transition-state theory on rev-vdW-DF2//r2SCAN+rVV10 predicts that the reaction AlCl3(g) + H* → AlCl2* + HCl(g) (exchange with a surface group; the molecule's Cl atom bonds to the surface group's H atom, and the rest of the molecule stays on the surface) at a surface Al atom on H/AlN(0001) (75% H coverage of the top-layer atoms, lateral cell area 1.00 nm²) (remark: not checked against measurements; a higher saddle may lie on the way; a lower path may exist; the barrier may be largely the molecule's release from another site) has a log10 of the reaction rate per free site in s⁻¹ from the gas at 1 Torr and 1100 °C of 1.8, a log10 of the reaction rate per free site in s⁻¹ from the gas at 1 Torr and 1350 °C of 1.8, a log10 of the reaction rate per free site in s⁻¹ from the gas at 1 Torr and 1600 °C of 1.9, a log10[k(1100 °C)/s⁻¹], starting from the adsorbed state of 4.2, a log10[k(1350 °C)/s⁻¹], starting from the adsorbed state of 5.7 and a log10[k(1600 °C)/s⁻¹], starting from the adsorbed state of 6.8.
transition-state theory on r2SCAN+rVV10 predicts that the etch step (*Si)2(*SiH)SiH + HCl(g) → (*Si)2SiHCl + *SiH2 (HCl breaking the Si-Si dimer bond; doped with P; P in place of a subsurface Si, two bonds from the site) on H/Si(100)-(2×1) with H-Si-Si-H dimers (1.18 nm² supercell) (remark: this method missed its lab check on barriers; a state is metallic, and so sensitive to the k-mesh; for very heavy doping, and the dopant's effect is uncertain by about 0.1 eV) has a log10 of the reaction rate per free site in s⁻¹ from the gas phase at 1 Torr and 25 °C of -13.3, a log10 of the reaction rate per free site in s⁻¹ from the gas phase at 1 Torr and 250 °C of -5.9, a log10 of the reaction rate per free site in s⁻¹ from the gas phase at 1 Torr and 600 °C of -1.8 and a log base 10 of the per-second reaction rate constant of the adsorbed species at 25 °C of -6.7.
transition-state theory on RPBE//r2SCAN+rVV10 gives the etch step (*O)Si(OH)3 + HF(g) → *OH + SiF(OH)3(g) (HF breaking the last Si-O back bond; once the site has reacted with 2 H2O) on amorphous SiO2 with a surface OH density of 4.1 nm⁻² (reaction site: Si, initial bonds to O: 1.61, 1.61, 1.63 and 1.65 Å, bond broken: 1.63 Å, cell area: 1.45 nm²) (remark: r2SCAN+rVV10 missed its lab check on barriers; one patch of a glass that a learned potential made; one site of one small amorphous model; the surface is metastable, as it has a lower form) a log10 of the reaction rate per free site in s⁻¹ from the gas phase at 1 Torr and 25 °C of -26.8, a log10 of the reaction rate per free site in s⁻¹ from the gas phase at 1 Torr and 250 °C of -14.4, a log10 of the reaction rate per free site in s⁻¹ from the gas phase at 1 Torr and 600 °C of -7.8, a log base 10 of the per-second reaction rate constant of the adsorbed species at 25 °C of -23.5, a log base 10 of the per-second reaction rate constant of the adsorbed species at 250 °C of -8.4 and a log base 10 of the per-second reaction rate constant of the adsorbed species at 600 °C of -0.4.
transition-state theory on RPBE//r2SCAN+rVV10 predicts that the reaction Ge-H* + TiCl4 → Ge-TiCl3* + HCl (ligand exchange on a hydrogen-ended surface) on Ge(100)-(2×1)-H with singly H-terminated dimer atoms (surface cell area 1.28 nm²) (remark: not checked against measurements) has a log10 of the reaction rate per free site in s⁻¹ from the gas at 1 Torr and 100 °C of -24.3, a log10 of the reaction rate per free site in s⁻¹ from the gas at 1 Torr and 200 °C of -18.8, a log10 of the reaction rate per free site in s⁻¹ from the gas at 1 Torr and 300 °C of -15.2 and a log10 of the reaction rate per free site in s⁻¹ from the gas at 1 Torr and 400 °C of -12.6.
transition-state theory on rev-vdW-DF2//r2SCAN+rVV10 predicts that the etch step *Hf + *OH + HCl(g) → *Hf-Cl + H2O(g) (HCl turning OH into H2O) on aminated monoclinic HfO2(001), with 3.8 bridging NH2 and 3.8 bridging OH per nm² (1.06 nm² cell) (remark: not checked against measurements; the products lie above the transition state; the surface is metastable, as it has a lower form) has a log10 of the reaction rate per free site (s⁻¹) from the gas at 1 Torr and 25 °C of 4.9, a log10 of the reaction rate per free site (s⁻¹) from the gas at 1 Torr and 250 °C of 3.8, a log10 of the reaction rate per free site (s⁻¹) from the gas at 1 Torr and 600 °C of 3.4, a log10 of the kinetic constant in s⁻¹ for the adsorbed molecule passing over the barrier at 25 °C of 10.9 and a log10 of the kinetic constant in s⁻¹ for the adsorbed molecule passing over the barrier at 250 °C of 11.3.
transition-state theory on r2SCAN+rVV10 gives the etch step (*Si)SiF3 + HF(g) → *SiH + SiF4(g) (HF breaking the last Si-Si back bond; once the site has reacted with 2 HF) on Si0.5Ge0.5(100)-(2×1), with one H on each dimer atom (at a site where one Si atom starts bonded to F at 1.58, F at 1.59, F at 1.59, Si at 2.33 Å, 1.22 nm² cell) (remark: this method missed its lab check on barriers; one random arrangement of the alloy) a log10 of the reaction rate per free site (s⁻¹) from the gas at 1 Torr and 25 °C of -16.0, a log10 of the reaction rate per free site (s⁻¹) from the gas at 1 Torr and 250 °C of -8.1, a log10 of the reaction rate per free site (s⁻¹) from the gas at 1 Torr and 600 °C of -3.7, a log10 of the kinetic constant in s⁻¹ for the adsorbed molecule passing over the barrier at 25 °C of -11.2, a log10 of the kinetic constant in s⁻¹ for the adsorbed molecule passing over the barrier at 250 °C of -1.4 and a log10 of the kinetic constant in s⁻¹ for the adsorbed molecule passing over the barrier at 600 °C of 3.8.
transition-state theory on RPBE//r2SCAN+rVV10 predicts that the reaction O-H* + InMe3 → O-InMe2* + CH4 (first ligand exchange) on hydroxylated α-Al2O3(0001), with 15.3 bridging OH per nm² (1.37 nm² cell) (remark: r2SCAN+rVV10 missed its lab check on barriers) has a log10 of the reaction rate per free site in s⁻¹ from the gas at 1 Torr and 100 °C of -17.4, a log10 of the reaction rate per free site in s⁻¹ from the gas at 1 Torr and 200 °C of -13.9, a log10 of the reaction rate per free site in s⁻¹ from the gas at 1 Torr and 300 °C of -11.6 and a log10 of the reaction rate per free site in s⁻¹ from the gas at 1 Torr and 400 °C of -10.0.
transition-state theory on RPBE//r2SCAN+rVV10 gives the etch step CF4(g) → CF3 (on 1 Ir) + F (on 1 Ir) (CF4 breaking its C-F bond) on pristine Ir(111) surface (surface unit cell of 1.02 nm²) (remark: not checked against measurements) a log10 of the reaction rate per free site (s⁻¹) from the gas at 1 Torr and 25 °C of -36.1, a log10 of the reaction rate per free site (s⁻¹) from the gas at 1 Torr and 250 °C of -18.7 and a log10 of the reaction rate per free site (s⁻¹) from the gas at 1 Torr and 600 °C of -9.1.
transition-state theory on HSE06-D3(BJ)//r2SCAN+rVV10 gives the ligand transfer F* + Al(CH3)3 → CH3* + AlF(CH3)2, which hands CH3 to a top Y atom (originally bonded to 8 F) on YF3(010) (1.66 nm² cell) (remark: r2SCAN+rVV10 missed its lab check on barriers; a higher saddle may lie on the way; a lower path may exist; the products lie above the transition state; the saddle may be that of another motion) a log10 of the reaction rate per free site (s⁻¹) from the gas at 1 Torr and 250 °C of -0.4, a log10 of the reaction rate per free site (s⁻¹) from the gas at 1 Torr and 350 °C of -0.2, a log10 of the kinetic constant in s⁻¹ for the adsorbed molecule passing over the barrier at 150 °C of -1.1, a log10 of the kinetic constant in s⁻¹ for the adsorbed molecule passing over the barrier at 250 °C of 1.6 and a log10 of the kinetic constant in s⁻¹ for the adsorbed molecule passing over the barrier at 350 °C of 3.5.
transition-state theory on r2SCAN+rVV10 predicts that the reaction SiH2Cl2(g) → SiH2Cl* + Cl* (dissociative adsorption) at two neighbouring top atoms (bare Si and bare Si) on otherwise H-covered 4H-SiC(0001) (surface cell area 0.98 nm²) (remark: this method missed its lab check on barriers; a spin crossing wasn't calculated; its electronic state is in doubt) has a log10 of the reaction rate per free site in s⁻¹ from the gas at 1 Torr and 1100 °C of 2.4, a log10 of the reaction rate per free site in s⁻¹ from the gas at 1 Torr and 1350 °C of 2.5 and a log10 of the reaction rate per free site in s⁻¹ from the gas at 1 Torr and 1600 °C of 2.5.
transition-state theory on ωB97M-V//r2SCAN+rVV10 with a CCSD(T) cluster correction gives the etch step (*N)2(*NH)Si(NH2) + H2O(g) → (*N)2Si(NH2)(OH)···*NH2 (H2O adding across the Si-N back bond (to *NH)) on β-Si3N4(0001) with surface densities of 6.0 NH2/nm² and 6.0 NH/nm² (surface unit cell of 1.50 nm²) (remark: r2SCAN+rVV10 missed its lab check on barriers) a log10 of the reaction rate per free site (s⁻¹) from the gas at 1 Torr and 25 °C of -26.4, a log10 of the reaction rate per free site (s⁻¹) from the gas at 1 Torr and 250 °C of -14.3, a log10 of the reaction rate per free site (s⁻¹) from the gas at 1 Torr and 600 °C of -7.8, a log10 of the kinetic constant in s⁻¹ for the adsorbed molecule passing over the barrier at 25 °C of -21.8, a log10 of the kinetic constant in s⁻¹ for the adsorbed molecule passing over the barrier at 250 °C of -7.4 and a log10 of the kinetic constant in s⁻¹ for the adsorbed molecule passing over the barrier at 600 °C of 0.3.